Computed values

reaction SiH2I2* → SiH2I* + I* on Si-terminated PtSi(011) (axes b < a < c) precovered with 4.4 PF3 per nm², slab cell with a surface area of 1.58 nm²
functional: harmonic transition-state theory on rev-vdW-DF2
remark: this method missed its lab check on clean surfaces' barriers; the layer rearranges into a lower form than its reference; an adsorbed state may be short-lived; the surface itself rearranges; the layer rearranges into a higher form than its reference, and a lower one may exist; the layer has a lower arrangement that the search missed; the search may have missed a lower arrangement of the layer
lg(k_rev/s⁻¹) at 300 °C, site-normalised, unit coverages: 2.6

reaction of adsorbed CH3OH with adsorbed F to give adsorbed CH3O and adsorbed HF on Rh(111) pre-covered with 9.9 F atoms per nm², slab cell with a surface area of 1.01 nm²
functional: harmonic transition-state theory on rev-vdW-DF2
remark: this method missed its lab check on clean surfaces' barriers; an adsorbed state may be short-lived
lg(k_rev/s⁻¹) at 300 °C, site-normalised, unit coverages: 3.3

bimolecular surface reaction of RuCl2(CO)3 and BH2 adsorbates to RuCl(CO)3 and BH2Cl adsorbates on the (0001) face of ruthenium
functional: harmonic transition-state theory on optB88-vdW//rev-vdW-DF2
remark: the same calculation in rev-vdW-DF2 missed its lab check on barriers; a ligand is bound by another atom than usual; only an estimate, as no saddle converged
lg(k_rev/s⁻¹) at 300 °C, site-normalised, unit coverages: 6.0

reaction Zr(CH3C(CH2)CH3)CpCl2* → ZrCpCl2* + CH3C(CH2)CH3* on Al-terminated D023-ZrAl3(110)
functional: harmonic transition-state theory on r2SCAN+rVV10//rev-vdW-DF2
remark: the same calculation in rev-vdW-DF2 missed its lab check on barriers
lg(k_rev/s⁻¹) at 300 °C, site-normalised, unit coverages: 1.9

surface reaction O3_ads → O2_ads + O_ads on single-crystal Ir(100)
functional: harmonic transition-state theory on r2SCAN+rVV10//rev-vdW-DF2
remark: the same calculation in rev-vdW-DF2 missed its lab check on barriers; it probably has a faster way to split; no saddle, as the path falls straight to the products; a reactant or product has no intact minimum
lg(k_rev/s⁻¹) at 300 °C, site-normalised, unit coverages: -8.2

Si2H6* dissociation to 2 SiH3* on Mo(321) pre-covered with 5.4 Si atoms/nm², slab cell with a surface area of 1.11 nm²
functional: harmonic transition-state theory on rev-vdW-DF2
remark: this method missed its lab check on clean surfaces' barriers; an adsorbed state may be short-lived; the barrier may be far too high, as the top wasn't joined to the reactant; no saddle, as the path falls straight to the products; further bonds break past the saddle
lg(k_rev/s⁻¹) at 300 °C, site-normalised, unit coverages: -3.1

the reaction AlH3* → AlH2* + H* on Pt(111)
functional: harmonic transition-state theory on rev-vdW-DF2
remark: this method missed its lab check on barriers; a bond is so stretched that an adsorbate may be little more than its pieces
lg(k_rev/s⁻¹) at 300 °C, site-normalised, unit coverages: 9.6

CH2N* → HCN* + H* on Ru/Si-terminated RuSi(110) (CsCl-type) with 14.4 Si per nm² already adsorbed, slab cell with a surface area of 0.97 nm²
functional: harmonic transition-state theory on RPBE//rev-vdW-DF2
remark: the surface itself rearranges
lg(k_rev/s⁻¹) at 300 °C, site-normalised, unit coverages: 3.6

reaction AlH(CH3)2* → Al(CH3)2* + H* on Al-terminated γ-TiAl(110) precovered with 8.8 Cl per nm², slab cell with a surface area of 1.37 nm²
functional: harmonic transition-state theory on r2SCAN+rVV10//rev-vdW-DF2
remark: the same calculation in rev-vdW-DF2 missed its lab check on clean surfaces' barriers; the surface itself rearranges; the layer rearranges into a lower form than its reference; an adsorbed state may be short-lived; the layer has a lower arrangement that the search missed; counts from the reactant's rearranged layer; the top may be too high, as its layer is in a higher form than the reactant's; the search may have missed a lower arrangement of the layer; may include a further rebuilding of the surface; the layer is metastable; the slab's lower magnetic state isn't used
lg(k_rev/s⁻¹) at 300 °C, site-normalised, unit coverages: 6.7

PF3* → PF2* + F* on the Al-terminated Ni2Al3(10-11) surface
functional: harmonic transition-state theory on optB88-vdW//rev-vdW-DF2
remark: the same calculation in rev-vdW-DF2 missed its lab check on barriers; no saddle, as the path falls straight to the products; further bonds break past the saddle
lg(k_rev/s⁻¹) at 300 °C, site-normalised, unit coverages: 6.3
log10 of the fraction of gas-phase collisions with the surface that lead to reaction at 300 °C: 0.0

the reaction SiH2Cl2* → SiH2Cl* + Cl* on Si-terminated NiSi2(111) precovered with 15.6 Ni per nm², 1.15 nm² cell
functional: harmonic transition-state theory on r2SCAN+rVV10//rev-vdW-DF2
remark: the same calculation in rev-vdW-DF2 missed its lab check on clean surfaces' barriers
lg(k_rev/s⁻¹) at 300 °C, site-normalised, unit coverages: 8.8
log10 of the fraction of gas-phase collisions with the surface that lead to reaction at 300 °C: 0.0

reaction Si2H6* → 2 SiH3* on Ni/Si-terminated NiSi(111) precovered with 0.6 iPr-dad per nm², 1.54 nm² cell, iPr-dad: 1,4-diisopropyl-1,4-diazabutadiene
functional: harmonic transition-state theory on r2SCAN+rVV10//rev-vdW-DF2
remark: the same calculation in rev-vdW-DF2 missed its lab check on clean surfaces' barriers
lg(k_rev/s⁻¹) at 300 °C, site-normalised, unit coverages: -5.6
log10 of the reactive sticking coefficient at 300 °C, neglecting site blocking by the layer: -2.8

reaction CH2C(C)CH2* → CH2C(C)CH* + H* on Al-terminated RuAl(100) precovered with 1.9 tmm per nm², 1.07 nm² cell, tmm: trimethylenemethane
functional: harmonic transition-state theory on RPBE//rev-vdW-DF2
lg(k_rev/s⁻¹) at 300 °C, site-normalised, unit coverages: 9.0

reaction Ni(EtCp)* → Ni(cyclo[C(CHCH3)CHCHCHCH])* + H* on Ni(111)
functional: harmonic transition-state theory on r2SCAN+rVV10//rev-vdW-DF2
remark: the same calculation in rev-vdW-DF2 missed its lab check on barriers; an adsorbate's ring lies on the surface, and has nearly left its metal
lg(k_rev/s⁻¹) at 300 °C, site-normalised, unit coverages: 5.9

the reaction W(C6H6)* + O* → W* + cyclo[CH(O)CHCHCHCHCH]* on W(110)
functional: harmonic transition-state theory on optB88-vdW//rev-vdW-DF2
remark: the same calculation in rev-vdW-DF2 missed its lab check on barriers; the barrier may be far too high, as the path may not begin at the reactant's lowest pose; only an estimate, as no saddle converged
lg(k_rev/s⁻¹) at 300 °C, site-normalised, unit coverages: 8.0

the reaction SiH2Cl2* → SiHCl2* + H* on Si-terminated NbSi2(10-12) precovered with 6.5 Br per nm², 1.53 nm² cell
functional: harmonic transition-state theory on RPBE//rev-vdW-DF2
remark: the surface itself rearranges; the layer rearranges into a higher form than its reference, and a lower one may exist
lg(k_rev/s⁻¹) at 300 °C, site-normalised, unit coverages: 6.5
log10 of the reactive sticking coefficient at 300 °C, neglecting site blocking by the layer: -23.4

the reaction HBr* → Br* + H* on Si/Ti-terminated C54-TiSi2(131) (axes a < b < c)
functional: harmonic transition-state theory on r2SCAN+rVV10//rev-vdW-DF2
remark: the same calculation in rev-vdW-DF2 missed its lab check on barriers; probably too high; no saddle, as the path falls straight to the products
lg(k_rev/s⁻¹) at 300 °C, site-normalised, unit coverages: -1.1
log10 of the fraction of gas-phase collisions with the surface that lead to reaction at 300 °C: 0.0

elementary step cyclo[C(CH2CH3)(SiI2)CHCHCHCH]* → C5H4Et* + SiI2* on the CoSi2(110) surface terminated by both cobalt and silicon
functional: harmonic transition-state theory on optB88-vdW//rev-vdW-DF2
remark: the same calculation in rev-vdW-DF2 missed its lab check on barriers; an adsorbate has partly split
lg(k_rev/s⁻¹) at 300 °C, site-normalised, unit coverages: 6.9

the reaction Ir(C2H4)* → Ir* + C2H4* on Al/Ir-terminated IrAl(110) precovered with 5.9 AlCl per nm², 1.02 nm² cell
functional: harmonic transition-state theory on RPBE//rev-vdW-DF2
remark: an adsorbed state may be short-lived; the layer rearranges into a higher form than its reference, and a lower one may exist; only an estimate, as no saddle converged
lg(k_rev/s⁻¹) at 300 °C, site-normalised, unit coverages: -1.0

reaction Al(CH3CH(CH2)CH3)* + H* → Al* + CH3CH(CH3)CH3* on Al/Cu-terminated η2-CuAl(001) (axes b < c < a)
functional: harmonic transition-state theory on optB88-vdW//rev-vdW-DF2
remark: the same calculation in rev-vdW-DF2 missed its lab check on barriers
lg(k_rev/s⁻¹) at 300 °C, site-normalised, unit coverages: -0.7

step in which adsorbed MoOCl4 and adsorbed SiI3 react to give adsorbed MoOCl3 and adsorbed SiClI3 on Si-terminated Mo5Si3(110)
functional: harmonic transition-state theory on optB88-vdW//rev-vdW-DF2
remark: the same calculation in rev-vdW-DF2 missed its lab check on barriers; a bond is so stretched that an adsorbate may be little more than its pieces; a much lower path may exist; the path's real top is probably higher; only an estimate, as no saddle converged
lg(k_rev/s⁻¹) at 300 °C, site-normalised, unit coverages: -15.7

SiH2I2* → SiH2I* + I* step on Si-terminated t-MoSi2(112) at a C6H6 precoverage of 1.8 nm⁻², slab cell with a surface area of 1.65 nm²
functional: harmonic transition-state theory on rev-vdW-DF2
remark: this method missed its lab check on clean surfaces' barriers; an adsorbed state may be short-lived
lg(k_rev/s⁻¹) at 300 °C, site-normalised, unit coverages: -0.5

dissociation of Mo(NH)I* into MoI* and NH* on Mo/N-terminated β-Mo2N(001)
functional: harmonic transition-state theory on optB88-vdW//rev-vdW-DF2
remark: the same calculation in rev-vdW-DF2 missed its lab check on barriers; a lower path, on which other bonds change too, may exist
lg(k_rev/s⁻¹) at 300 °C, site-normalised, unit coverages: 6.0

reaction Ni(CH3CH(CH2)CH3)Cl* → Ni(CH3C(CH2)CH3)Cl* + H* on Al-terminated NiAl(100)
functional: harmonic transition-state theory on rev-vdW-DF2
remark: this method missed its lab check on barriers; a bond is so stretched that an adsorbate may be little more than its pieces; the barrier may be too low, as DFT didn't follow the whole path
lg(k_rev/s⁻¹) at 300 °C, site-normalised, unit coverages: 7.2

elementary step NiCl2(ads) → NiCl(ads) + Cl(ads) on CH3-precovered (7.6 nm⁻²) δ-Ni2Si(100) with Ni termination, indexed in the b < a < c setting, slab cell with a surface area of 1.05 nm²
functional: harmonic transition-state theory on r2SCAN+rVV10//rev-vdW-DF2
remark: the same calculation in rev-vdW-DF2 missed its lab check on clean surfaces' barriers; the surface itself rearranges; the layer rearranges into a higher form than its reference, and a lower one may exist; the saddle has no imaginary mode on a rigid slab; the search may have missed a lower arrangement of the layer
lg(k_rev/s⁻¹) at 300 °C, site-normalised, unit coverages: 6.7

hydrogen transfer to the surface (CH2N* → HCN* + H*) on θ-CuAl2(001) with Al termination and an initial N adatom density of 8.2 nm⁻², slab cell with a surface area of 1.46 nm²
functional: harmonic transition-state theory on r2SCAN+rVV10//rev-vdW-DF2
remark: the same calculation in rev-vdW-DF2 missed its lab check on clean surfaces' barriers; the surface itself rearranges; the layer rearranges into a higher form than its reference, and a lower one may exist; the layer rearranges into a lower form than its reference; the layer has a lower arrangement that the search missed; the search may have missed a lower arrangement of the layer; may include a further rebuilding of the surface
lg(k_rev/s⁻¹) at 300 °C, site-normalised, unit coverages: 10.0

reaction SiH3CH3* → CH3* + SiH3* on Si-terminated MnP-type RhSi(011) (axes b < a < c) precovered with 4.4 CH2CHCH2 per nm², slab cell with a surface area of 1.58 nm²
functional: harmonic transition-state theory on optB88-vdW//rev-vdW-DF2
remark: the same calculation in rev-vdW-DF2 missed its lab check on clean surfaces' barriers; the layer rearranges into a higher form than its reference, and a lower one may exist; the barrier may be too high, as the path starts above the reactants' lowest state
lg(k_rev/s⁻¹) at 300 °C, site-normalised, unit coverages: -26.1

reaction Hf(NH3)Cp2Cl2* → Hf(HCl)(NH2)Cp2Cl* on Hf/N-terminated HfN(100)
functional: harmonic transition-state theory on r2SCAN+rVV10//rev-vdW-DF2
remark: the same calculation in rev-vdW-DF2 missed its lab check on barriers; an adsorbate's ring lies on the surface, and has nearly left its metal; the barrier may be far too high, as the path may not begin at the reactant's lowest pose; only an estimate, as no saddle converged
base-10 logarithm of the reverse reaction rate constant in s⁻¹ at 300 °C: -8.8

the reaction HfCpCl2* → HfCpCl* + Cl* on Si-terminated HfSi(210) (axes b < c < a)
functional: harmonic transition-state theory on RPBE//rev-vdW-DF2
remark: a lower minimum than the products' lies just after the saddle
lg(k_rev/s⁻¹) at 300 °C, site-normalised, unit coverages: 8.9

Si2H6* → 2 SiH3* on I-precovered, Si-terminated Mo3Si(110) (5.9 I nm⁻²), slab cell with a surface area of 1.35 nm²
functional: harmonic transition-state theory on rev-vdW-DF2
remark: this method missed its lab check on clean surfaces' barriers; an adsorbed state may be short-lived; the layer rearranges into a higher form than its reference, and a lower one may exist
lg(k_rev/s⁻¹) at 300 °C, site-normalised, unit coverages: 4.5

elementary step SiH4* → SiH3* + H* on the Si termination of TaSi2(10-12) at 7.9 nm⁻² Br precoverage, slab cell with a surface area of 1.53 nm²
functional: harmonic transition-state theory on optB88-vdW//rev-vdW-DF2
remark: the same calculation in rev-vdW-DF2 missed its lab check on clean surfaces' barriers; the surface itself rearranges; an adsorbed state may be short-lived; the layer has a lower arrangement that the search missed; the layer rearranges into a higher form than its reference, and a lower one may exist; may include a further rebuilding of the surface; getting through the layer probably has a higher barrier
lg(k_rev/s⁻¹) at 300 °C, site-normalised, unit coverages: 5.7

CHC* → C2* + H* on Al-precovered Al/Rh-terminated RhAl(110) (15.8 Al/nm²), slab cell with a surface area of 1.01 nm²
functional: harmonic transition-state theory on rev-vdW-DF2
remark: this method missed its lab check on clean surfaces' barriers; the surface itself rearranges
lg(k_rev/s⁻¹) at 300 °C, site-normalised, unit coverages: 5.2